Computed values

Q: What does HSE06 on r2SCAN geometries give for a Zn atom (bonded to 5 O; 3.47 Å from the defect) at interstitial H (charge -1; as H on metal; nearest metals Zn at 1.6 Å, Zn at 1.7 Å, In at 2.3 Å, Ga at 3.3 Å and Zn at 3.5 Å) in amorphous InGaZnO4 with a low mass density of 5.53 g cm⁻³ (remark: such values missed their lab check; a learned potential made the glass; usually not the lowest form at this charge)?
A: The ⁶⁷Zn quadrupole coupling C_Q (eQV_zz/h) is -28.3 MHz.